Within HSE06-D3(BJ)//r2SCAN+rVV10, the etch step (*O)SiF3 + CH3F(g) → *OCH3 + SiF4(g) (CH3F breaking the last Si-O back bond; once the site has reacted with 1 HF) on α-quartz SiO2(0001) with 9.7 geminal silanols per nm² (1.44 nm² cell) (remark: other bonds change too) is found to have a calculated thin-slab E$_{gap}$ incl. surface states after reaction and desorption of any volatile product of 7.17 eV, a top of the slab's occupied states relative to vacuum at the end of the step, with any evolved gas removed of -8.60 eV and an E$_{LUMO}$ of the reacted slab (E$_{vac}$ = 0, any gas product removed) of -1.43 eV.

Within r2SCAN, a Ga atom (bonded to 5 O; 3.56 Å from the defect) at an O vacancy holding two H (charge 0; as two H on metals; the missing O was bonded to 2 In and 1 Zn; nearest metals Zn at 2.0 Å, In at 2.1 Å, Zn at 2.9 Å, In at 3.1 Å and Zn at 3.4 Å) in amorphous In-Ga-Zn oxide (In:Ga:Zn = 2:1:2) (remark: not checked against measurements; a learned potential made the glass; includes a lasting rearrangement of the glass; with the core hole its sign may differ) is found to have a ΔE$_B$(Ga 1s, initial state) with respect to the pristine-film Ga average of -0.08 eV and an initial-state contribution to the Ga 1s binding energy shift, referenced to the same atom with no defect present of 0.07 eV.

the surface reaction SiHCl$_3$* → SiCl$_3$* + H* on silicon-terminated NiSi$_2$(111) precovered with 5.2 CH$_2$CHCH$_2$/nm² (surface cell area 1.15 nm²) was studied in optB88-vdW//rev-vdW-DF2 (remark: the same calculation in rev-vdW-DF2 missed its lab check on clean surfaces' barriers; the layer has a lower arrangement that the search missed; the surface itself rearranges; the search may have missed a lower arrangement of the layer; no saddle was found on the path), where its barrier along the proposed path, relative to the gas-phase reactant equals 0.39 eV.

Within r2SCAN-D4/SMD//B3LYP-D4, HF/H$_3$PO$_4$-induced Si–N scission in Si(CH$_3$)$_2$(NH$_2$)-NHSiH$_3$ (a cluster mimicking SiCN) in aqueous medium (extra explicit H2O: 3, etchant: 1 mol/L, preassociated, mechanism: associative) (remark: this method missed its lab check; the vibrations don't confirm a saddle) is found to have a relative Gibbs energy of TS3 (Si-N scission, 25 °C, separated reactants = 0) of -28.2 kJ mol⁻¹.

rock-salt MgO with 2 Al for Mg and 1 Mg vacancy in 16 formula units (lowest arrangement found, stress-free, space group I4/mmm, pseudocubic axes a ≤ b ≤ c, single domain at 0 K and fixed strain) was studied in PBEsol (remark: not checked against measurements; r2SCAN+rVV10 misses the rise in permittivity seen in real (Be,Mg)O films), where its secant permittivity along a between ±1 MV/cm equals 24.6, its field-induced polarization along a at 1 MV/cm equals 2.09 μC cm⁻² and its energy storage density at 1 MV/cm along the a axis equals 1.01 J/cm³.

One impact of a neutral 25 eV Ar atom on monoclinic HfO$_2$($\bar{1}$11) hydroxylated with 2.3 nm⁻² terminal and 2.3 nm⁻² bridging OH, then with 4.6 nm⁻² of the OH exchanged for Cl (incident along the surface normal, aim point 0.1 Å from the topmost Hf, trajectory 1.97 Å from Cl (1.2 Å above the top) and 0.10 Å from Hf (0.3 Å below the top), T = 0 K, depth measured down from the topmost host atom (negative above)) was studied in r2SCAN molecular dynamics (remark: the total energy wasn't well conserved; one trajectory, not a mean), where its slab KE at t = 36.3 fs equals 8.12 eV, its slab KE at t = 47.8 fs equals 11.14 eV, its slab KE at t = 57 fs equals 9.92 eV, its slab KE at t = 66 fs equals 9.31 eV, its slab KE at t = 75.1 fs equals 8.54 eV and its slab KE at t = 117.7 fs equals 4.65 eV.

Within r2SCAN+rVV10//rev-vdW-DF2, SiH$_3$N(CH$_3$)$_2$* → N(CH$_3$)$_2$* + SiH$_3$* on Mo-precovered, Si-terminated Mo$_3$Si(110) (17.7 Mo/nm²) (surface cell area 1.35 nm²) (remark: the same calculation in rev-vdW-DF2 missed its lab check on clean surfaces' barriers; further bonds break past the saddle) is found to have a transition-state energy relative to the gas-phase reactant of -3.72 eV and a transition-state destabilisation relative to the clean surface, both energies referenced to the gas (positive = less stable) of -2.92 eV.

A Ga atom (with a share of the trapped electrons; neighbours O at 1.84, 1.97 and 1.98 Å; nearest metal Ga at 2.41 Å; 3.88 Å from the defect) at interstitial H (charge -1; as a hydroxyl; nearest metals Ga at 2.4 Å, Ga at 2.6 Å, Ga at 2.7 Å, Zn at 3.0 Å and Ga at 3.2 Å) in amorphous GaZnO_x (Ga/Zn = 5/1) was studied in LAK ΔSCF on r2SCAN geometries (remark: not checked against measurements; a learned potential made the glass; metals trap two of the electrons; without the cell's charged background, about 0.2 eV higher per unit of positive charge), where its ΔBE(Ga 2p) relative to the Ga mean in the defect-free film equals -0.51 eV.

Within r2SCAN+rVV10, a freestanding Hf$_{0.5}$Zr$_{0.5}$O$_2$ membrane with (001) faces and 6 cation layers, derived from the polar oIII polymorph (Pca2_1) (polar axis c, Hf and Zr in alternating planes, 1×2 cell, with 2 OH⁻ on the positive face and 2 H⁺ on the negative face, doped with 1 Sr for Hf and 1 O vacancy per 53 Å² cell, dopants in the outermost cation layer at the positive face) (remark: not checked against measurements; includes a lasting rearrangement of the host) is found to have a mean change on doping in the bond vectors of cation layer 1, counted from the polarization's positive face of 0.60 Å, a mean change on doping in the bond vectors of cation layer 2, counted from the polarization's positive face of 0.20 Å, a mean change on doping in the bond vectors of cation layer 3, counted from the polarization's positive face of 0.07 Å, a mean change on doping in the bond vectors of cation layer 4, counted from the polarization's positive face of 0.02 Å, a mean change on doping in the bond vectors of cation layer 5, counted from the polarization's positive face of 0.01 Å and a mean change on doping in the bond vectors of cation layer 6, counted from the polarization's positive face of 0.00 Å.

Within optB88-vdW//rev-vdW-DF2, H2 adsorbed on Al/Co-terminated CoAl(110) precovered with 14.3 Al per nm² (0.91 nm² cell) (remark: the same calculation in rev-vdW-DF2 missed its lab check on clean surfaces; an adsorbed state may be short-lived) is found to have an adsorption energy ΔE$_{ads}$ (exothermic negative) of -0.07 eV.

Within HSE06//r2SCAN+rVV10, a single Na atom adsorbed on monolayer 1T-PtS$_2$ (remark: the same calculation in r2SCAN+rVV10 missed its lab check on barriers; the program warned about an electronic state; may depend on the cell and k-mesh) is found to have a lowest hopping diffusion barrier of 0.089 eV.

Within HSE06 on r2SCAN+rVV10 geometries, Ba/Nb co-substituted Pca2₁ ZrO$_2$ (Ba on 3.12% of cation sites, Nb on 6.25% of cation sites) (zero external stress, single Zr$_{29}$Nb$_2$BaO$_{64}$ SQS cell, lowest-lying free (unconstrained) switching path found, 32-f.u. cell) is found to have a calculated VBM–CBM gap (at the transition state) of 4.80 eV.

Within rev-vdW-DF2 with HSE06 band edges, an iron dopant on an aluminum site (FeAl) in ordered AlSb$_{0.125}$As$_{0.875}$ (space group F$\bar{4}$3m) (ordered alloy, 16e site, 3As+1Sb neighbours, mean bond 2.49 Å, μ$_i$ set to the pure elemental phases) (remark: not checked against measurements) is found to have a defect formation energy at mid-gap of 2.13 eV and a most stable charge state with the Fermi level at midgap of 0.00 e.

H$_2$(ad) on an Ir(211) slab preloaded with 2.2 C5H4Et groups per nm² (surface cell area 1.82 nm²) was studied in rev-vdW-DF2 (remark: this method missed its lab check on clean surfaces), where its adsorption energy ΔE$_{ads}$ (exothermic negative) equals -0.07 eV.

A sulfur dopant on a silicon site (SSi) in 4H-silicon carbide (space group P6$_3$mc) (4H polytype, charge -1, spin 1/2, on the quasi-cubic site of Si, about Cs symmetry, nucleus: Si with 4 C at 1.88 to 1.89 Å, 1.88 Å from the atom with the most spin, mean of 2 alike) was studied in HSE06 (remark: the isotropic part lacks core polarization), where its isotropic hyperfine constant a(²⁹Si) equals 9.91 MHz and its anisotropic HF interaction constant b for ²⁹Si (defined by A∥ = a + 2b) equals -1.07 MHz.

monoclinic (P21/c) ZrO2 with Al on 12.5% of the cation sites and compensating vacancies on 3.12% of the O sites (clamped to the polar phase's (001) plane at -2% biaxial strain, in its own lowest orientation, one quasi-random Zr28Al4O62 cell) was studied in HSE06 on r2SCAN+rVV10 geometries (remark: not checked against measurements), where its calculated VBM–CBM gap (counting any defect levels) equals 5.18 eV.

Within r2SCAN+rVV10, the etch step (*Ge)SiHF2 → *GeH + SiF2(g) (SiF2 leaving) on slab of Ge(111) whose top-layer atoms are each capped with one H (1.25 nm² surface cell) is found to have a Δμ$_z$ per cell (TS − initial surface, z pointing out of the surface) of -0.21 e Å, a Hirshfeld charge at the saddle point on the Ge atom taking part in the reaction of 0.08 e, a Hirshfeld charge at the saddle point on the Si atom taking part in the reaction of 0.31 e, a Hirshfeld charge at the saddle point on the H atom taking part in the reaction of -0.08 e and a change in outward dipole moment per cell after the reaction step and removal of any gaseous product, relative to the surface before the step of 0.14 e Å.

Within r2SCAN, Ga on P's site at the In core of the 90° Shockley partial in InP (space group F-43m) (Burgers vector 1/6⟨112⟩, line along ⟨110⟩, glide plane (111), core structure: glide set, with the double-period reconstruction, one defect per 16.7 Å of line) is found to have a Ga nearest-neighbour distance at the dislocation core (q = +2) of 2.55 Å, a Löwdin charge on Ga at the dislocation core in charge state +2 of -0.48 e, a distance of the lowest-energy site from the dislocation core centre, charge state +2 of 0.3 Å and a Voronoi excess volume, before segregation, of its most favourable core site at charge +2 of 0.9 %.

the aqueous cleavage of the Si-Si bond of SiH(OH)2-SiH3 (a cluster model of silicon) by water (helped by NH3) (3 further explicit waters, etchant at 1 mol/L, associative path) was studied in PBE0-D3(BJ)/SMD//B3LYP-D4 (remark: this method missed its lab check; in ωB97M-V/SMD it lies below a neighboring minimum, so is no barrier from that side), where its Gibbs energy of activation Δ‡G for TS1 measured from the isolated reactants (formation of the Si-O bond, 25 °C) equals 47.9 kJ mol⁻¹ and its ΔG of TS2 vs. separated reactants (H transfer, 25 °C) equals 43.7 kJ mol⁻¹.

The band of the twist of BH2 bonded to B and N (one mode per cell) at the reacting site after the step N-H* + B2H6 → N-B2H5* + H2 on (0001) surface of β-Si$_3$N$_4$ bearing 6.0 NH$_2$ and 6.0 NH per square nanometer (cell area 1.5 nm²) was studied in rev-vdW-DF2 (remark: not checked against measurements; the product may have lower forms), where its IR intensity per cell with the field normal to the surface equals 0.8 km/mol.

Within transition-state theory on r2SCAN+rVV10 with PBEsol's prefactor, an isolated Nb adatom at the B-type step (triangular microfacet) on Ru(0001) (remark: this method missed its lab check on barriers; the slab's magnetism may be an artefact; the prefactor is assumed, and may be tenfold off) is found to have a step-down rate per path via exchange with a step-edge atom at 25 °C of 9900 s⁻¹, a step-down rate per path via exchange with a step-edge atom at 100 °C of 500000 s⁻¹, a step-down rate per path via exchange with a step-edge atom at 250 °C of 4.4e+07 s⁻¹ and a step-down rate per path via exchange with a step-edge atom at 400 °C of 5.2e+08 s⁻¹.

Within r2SCAN+rVV10//rev-vdW-DF2, the elementary step *SiClI → *SiCl + *I on the Ni/Si-terminated (010) facet of NiSi in the cell setting with b < a < c (remark: the same calculation in rev-vdW-DF2 missed its lab check) is found to have an activation energy (E$_a$) relative to the adsorbed reactant state of 0.31 eV.

Within rev-vdW-DF2, an ordered monolayer of the phosphonic acid C11H25O3P (R-PO(OH)2 → RPO3H* + ½ H2, R = undecyl) on bare Rh(111) (4.02 molecules per nm², 1 per cell) (remark: not checked against measurements) is found to have a reaction energy per molecule relative to the uncoated surface and gas-phase molecules (negative = favorable) of -2.33 eV, a monolayer formation energy per unit area from the uncoated surface and the gas (negative if favourable) of -9.4 eV/nm² and a WF of the uncoated surface of 5.46 eV.

Within DD-RSH-CAM, potassium in an interstitial position ($\mathrm{K_{i}}$) in trigonal tellurium (space group P3$_1$21) (remark: a lower state may be missing; this method missed its lab check) is found to have a highest stable charge q of 1 e and a lowest thermodynamically stable charge state of 0.00 e.

Within r2SCAN with a full core hole, an O atom (neighbours Ga at 1.89 Å (which has 5 O), In at 2.07 Å (5 O), In at 2.24 Å (5 O)) in a-In–Ga–Zn–O with cation ratio In:Ga:Zn = 4:1:1 (defect-free quenched configuration #5, spectral broadening 1 eV, measured ZnO peak used as the energy calibration standard) (remark: not checked against measurements; a learned potential made the glass) is found to have a σ$_{peak}$ (O K-edge absorption, 1st of 3 peaks) of 0.93 Mb, an O K-edge absorption cross section at the 2nd of 3 peaks of 0.70 Mb and an O K-edge absorption cross section at the 3rd of 3 peaks of 0.45 Mb.

Ta impurity at the coincidence-matched Cu(111)/bilayer-graphene heterointerface (most stable solute position, coverage one atom per 0.66 nm², 12:13 matching of surface cells, rotation 16.1°, graphene strain -1.5% and -1.5%) was studied in r2SCAN+rVV10 (remark: an idealized interface, with no sites tried inside the graphene), where its solute-to-nearest-C distance for the Ta solute equals 2.53 Å, its solute-to-nearest-Cu distance for the Ta solute equals 2.65 Å, its Bader charge of the Ta solute equals 1.22 e, its m$_{Hirshfeld}$ of the Ta solute equals 0.00 μB and its Voronoi volume V$_V$ of solute Ta equals 13.7 Å³.

Within rev-vdW-DF2, the band of the bend of OH bonded to Ga and In (the higher in wavenumber of 2 such; one mode per cell) at the reacting site after the step O-Si(SiCl3)Cl2* + H2O → O-Si(SiCl3)Cl(OH)* + HCl (earlier: Si2Cl6 binds at O-H and loses Cl as HCl; SiCl3 = trichlorosilyl) on amorphous InGaZnO$_4$ surface carrying 6.9 × 10¹⁴ OH/cm² (cell area 1.2 nm²) (remark: such values missed their lab check in r2SCAN+rVV10; one small patch, and a learned potential made the glass; the product may have lower forms) is found to have a ν̃_harm of 937 cm^-1.

initially bare Si(100), with buckled dimers (p(2×2)), after adsorbing 0.8 S per nm² (1.18 nm² cell) was studied in HSE06//r2SCAN+rVV10 (remark: r2SCAN+rVV10 missed its lab check on level shifts), where its VBM of the upper half of the slab vs. vacuum equals -5.59 eV and its lowest unoccupied eigenvalue of the upper half of the slab, aligned to the vacuum level equals -4.69 eV.

A potassium dopant on an aluminum site (KAl) in ordered Sc$_{0.125}$Al$_{0.875}$N (space group Cm) (ordered-alloy cell, site 2a, N coordination number 4, mean interatomic distance to these N atoms 1.91 Å) was studied in HSE06 (remark: a lower state may be missing; a further charge may be stable), where its lowest thermodynamically stable charge state equals -2 e.

polar o-ZrO$_2$ with 6.25% of the cations replaced by La and 1.56% of the O sites left vacant as compensation (polar-phase (001) in-plane lattice, ε$_∥$ = -2%, this phase in its lowest-energy epitaxial orientation, single quasirandom Zr$_{30}$La$_2$O$_{63}$ supercell) was studied in PBEsol (remark: not checked against measurements), where its energy relative to the polar orthorhombic Pca2_1 film equals -22.0 meV per formula unit.

Within LAK with a full core hole on r2SCAN geometries, a random O atom in a-In–Ga–Zn–O with cation ratio In:Ga:Zn = 1:1:4 (without defects) (remark: such values missed their lab check; a learned potential made the glass) is found to have a centre of gravity of the oxygen K-edge absorption spectrum in the range 528–548 eV (broadened by 1 eV, calibrated to the experimental ZnO peak), mean for the 11 sites with 1 Ga and 2 Zn nearest neighbours of 538.58 eV, a centre of gravity of the oxygen K-edge absorption spectrum in the range 528–548 eV (broadened by 1 eV, calibrated to the experimental ZnO peak), mean for the 3 sites with 2 In and 2 Zn nearest neighbours of 538.26 eV, an O K-edge NEXAFS centroid position (528 to 548 eV, broadened by 1 eV, energy axis calibrated on the experimental ZnO peak, mean of the 3 absorbing sites with a first coordination shell of 1 In, 2 Ga and 1 Zn) of 538.72 eV, an O K-edge NEXAFS centroid position (528 to 548 eV, broadened by 1 eV, energy axis calibrated on the experimental ZnO peak, mean of the 6 absorbing sites with a first coordination shell of 1 In, 1 Ga and 1 Zn) of 538.47 eV and an O K-edge NEXAFS centroid position (528 to 548 eV, broadened by 1 eV, energy axis calibrated on the experimental ZnO peak, mean of the 4 absorbing sites with a first coordination shell of 1 In, 1 Ga and 2 Zn) of 538.53 eV.

Within HSE06, a Si atom (bonded to 1 O at 1.59 Å and 2 Si at 2.29 to 2.40 Å; bonded to the added O; 0.7 Å into the Si from the interface) at a Si dangling bond (backed by three Si, a model of the Pb1 centre) with added O (charge +1; 0.8 Å into the Si from the interface) in a stack of SiO$_2$ on (001) silicon (remark: one small model of the interface; the defect has rebonded away from its first site) is found to have an IAO partial charge on Si in the ground state of 0.75 e.